[DFT-HSE06] matlockite-type bismuth oxyiodide (remark: the highest polar mode's): νTO(Γ) = 471 cm-1
[r²SCAN+D3] 2H-WSe2 (P63/mmc) (remark: the highest polar mode's): νTO(Γ) = 309 cm-1
[r²SCAN+rVV10] rock-salt lead selenide: νTO(Γ) = 44.1 cm-1 [measured: zone-centre TO phonon = 44 cm⁻¹ (NaCl type, 77 K)]
[vdW-DF-cx] γ-CuBr (F-43m): νTO(Γ) = 139 cm-1 [measured: zone-centre TO phonon = 121 cm⁻¹ (zinc blende, 190 K, Raman)]